Computed values

tetragonal TlMg2AlTe4 in I-42m / r²SCAN+rVV10 / modulus of rigidity (G): 10 GPa / modulus of elasticity: 26 GPa
Li2Mg2Hf3N6 in R-3m / HSE06 / theoretical Eg^dir: 3.30 eV / theoretical Eg^SOC: 2.36 eV
tetragonal Sr2CrWO8 in I-4, neutral vacancy on the O sublattice (V(O)) / r²SCAN / net moment change per monovacancy (ΔM_vac): 2 μ_B
triclinic Sr23CePoTe7O48 in P-1 / r²SCAN, from the elastic constants / vL (polycrystal): 5.73 km s⁻¹ / polycrystalline shear wave velocity vs: 3.08 km s⁻¹ / elastic Debye temperature: 413 K
(010)-oriented orthorhombic MgPt3Sn5 surface in Imm2 / PBEsol / surface formation energy: 0.86 J m⁻²
(10-13)-oriented hexagonal nickel monoboride surface in P63/mmc, spin polarization neglected / PBEsol (remark: perhaps lowered by a distortion) / surface formation energy: 1.06 J m⁻²
(01-15)-oriented rhombohedral WMoO6 surface in R3m / r²SCAN (remark: may be polar) / surface formation energy: 0.92 J m⁻²
(001)-oriented monoclinic Hf2ZrO6 surface in P21/c, against: InP / r²SCAN / ionisation potential from a semi-local functional: 7.58 eV / electron affinity Eea calculated with a semilocal XC functional: 3.27 eV